{"compound": "Pd6Se", "space_group": "#166", "system": "lattice parameters set to Pd6Te values", "method": "DFT-PBEsol", "reflectance at 589 nm [%]": 63.42, "index of refraction at 589 nm": 2.594, "k at 589 nm": 3.930, "index of refraction at 193 nm": 1.290, "k at 193 nm": 1.739}
{"compound": "MgLa2C2", "space_group": "#139", "method": "WC", "reflectance at 589 nm [%]": 42.75, "index of refraction at 589 nm": 2.373, "k at 589 nm": 2.281, "index of refraction at 193 nm": 1.715, "k at 193 nm": 1.392}
{"compound": "germanium(II) selenide", "space_group": "#51", "system": "lattice parameters set to GeS values", "method": "rev-vdW-DF2", "reflectance at 589 nm [%]": 27.40, "index of refraction at 589 nm": 3.116, "k at 589 nm": 0.475, "index of refraction at 193 nm": 1.365, "k at 193 nm": 2.270, "experiment": "unstrained GeSe (Pnma): refractive index 4.25 (at 589 nm)"}
{"compound": "LaAlHfO5", "space_group": "C2/c", "method": "HSE06+BSE", "reflectance at 589 nm [%]": 11.61, "index of refraction at 589 nm": 2.034}
{"compound": "Ru2RhNi2Ga5", "space_group": "R-3m", "system": "-0.5% uniaxial strain along [0001]", "method": "DFT-PBEsol", "reflectance at 589 nm [%]": 47.51, "index of refraction at 589 nm": 2.823, "k at 589 nm": 2.627, "index of refraction at 193 nm": 2.452, "k at 193 nm": 2.390}
{"compound": "Mg5Lu", "space_group": "#123", "method": "rSCAN", "reflectance at 589 nm [%]": 76.94, "index of refraction at 589 nm": 1.966, "k at 589 nm": 5.030, "index of refraction at 193 nm": 0.340, "k at 193 nm": 1.457}
{"compound": "SnPbSeTe", "space_group": "#129", "method": "DFT (LDA)", "reflectance at 589 nm [%]": 65.53, "index of refraction at 589 nm": 4.691, "k at 589 nm": 4.696, "index of refraction at 193 nm": 1.260, "k at 193 nm": 1.686}
{"compound": "Nb4GaC2P", "space_group": "#187", "system": "at 4.5 GPa", "method": "DFT-PBEsol", "reflectance at 589 nm [%]": 50.24, "index of refraction at 589 nm": 3.899, "k at 589 nm": 2.709, "index of refraction at 193 nm": 2.240, "k at 193 nm": 2.465}
{"compound": "Pt3Pd2Cu", "space_group": "P-3m1", "system": "at 6 GPa", "method": "DFT-PBEsol", "reflectance at 589 nm [%]": 73.97, "index of refraction at 589 nm": 1.952, "k at 589 nm": 4.614, "index of refraction at 193 nm": 1.326, "k at 193 nm": 1.449}
{"compound": "RhCo3Ag3Au", "space_group": "P-4m2", "system": "on the lattice of RhCo3Ag3Cu", "method": "DFT-PBEsol", "reflectance at 589 nm [%]": 67.83, "index of refraction at 589 nm": 2.332, "k at 589 nm": 4.230, "index of refraction at 193 nm": 1.135, "k at 193 nm": 1.523}
{"compound": "TaTi2C", "space_group": "#65", "system": "lattice parameters set to HfTi2C values", "method": "DFT-PBEsol", "reflectance at 589 nm [%]": 51.61, "index of refraction at 589 nm": 3.115, "k at 589 nm": 2.970, "index of refraction at 193 nm": 1.542, "k at 193 nm": 2.194}
{"compound": "Sc2MnTeO8", "space_group": "#65", "system": "FM spin arrangement", "method": "DFT-PBEsol", "remark": "doubtful: two programs disagree under PBEsol", "reflectance at 589 nm [%]": 23.34, "k at 193 nm": 1.400}
{"compound": "TaW2Al6", "space_group": "C222", "method": "r²SCAN+rVV10", "reflectance at 589 nm [%]": 49.37, "index of refraction at 589 nm": 2.682, "k at 589 nm": 2.762, "index of refraction at 193 nm": 2.267, "k at 193 nm": 3.164}
{"compound": "VWZr2C4", "space_group": "#166", "method": "DFT-r2SCAN", "reflectance at 589 nm [%]": 46.31, "index of refraction at 589 nm": 3.015, "k at 589 nm": 2.519, "index of refraction at 193 nm": 2.188, "k at 193 nm": 2.219}
{"compound": "niobium trialuminide", "space_group": "#25", "method": "MVS", "reflectance at 589 nm [%]": 53.30, "index of refraction at 589 nm": 4.454, "k at 589 nm": 2.899, "index of refraction at 193 nm": 1.210, "k at 193 nm": 2.763}
{"compound": "RuNiAg5Al", "space_group": "#25", "method": "DFT-r2SCAN", "reflectance at 589 nm [%]": 60.45, "index of refraction at 589 nm": 2.686, "k at 589 nm": 3.685, "index of refraction at 193 nm": 1.302, "k at 193 nm": 1.622}